Calculated properties

At the DFT-PBEsol level, RhPt5Al4 [P4/mmm, No. 123] shows a min. optical phonon freq. at Γ (imag. as negative) of 40.44 cm⁻¹.
According to PET-OMAD-S (machine-learned potential), Nb2MoO8 [Cmm2, No. 35] (+3% biaxial strain parallel to (001)) has a strain energy E_s of 32.74 meV per atom and a mean biaxial stress (tension positive) of 12.23 GPa.
According to DFT-PBEsol, MnFe3Pd3Ni [Pmm2, No. 25] (+2.4% biaxial (001) strain at constant perpendicular cell length) has a net magnetization of 1.74 μ_B/atom.
At the DFT-PBEsol level, Mn3Co4Sn2 [P-3m1, No. 164] shows a mean atomic volume of 12.8 A^3/atom.
According to r2SCAN+rVV10, La3In2Ga [P-3m1] (+0.8% biaxial strain in the (11-20) plane) has a computed bandgap of 0.00 eV.
At the DFT-PBEsol level, Ti2Ta2CoAl7 [Imm2] (-1.5% biaxial strain in the (001) plane, other dimensions held) shows an average nearest-neighbor distance of 2.665 Å, a shortest Co–neighbor distance in the first coordination shell of 2.567 Å and a distance from Co to its farthest first-shell neighbor of 2.739 Å.
At the DFT-PBEsol level, HfPdNiAl [F-43m, No. 216] (constrained to the HfPdAuAl lattice) shows a net magnetization of 0.00 μ_B/atom.
According to DFT-r2SCAN, AuCu3-type PuAl3 (remark: not the ground state) has an electronic DOS in a window of about ±0.2 eV centered on the Fermi energy of 1.266 states/eV per atom, a Fermi velocity averaged over the Fermi surface of 2.439 10⁵ m/s, a spin polarization P close to the Fermi level of 68.51 % and a highest spin magnetic moment among all atomic sites of 4.843 μB.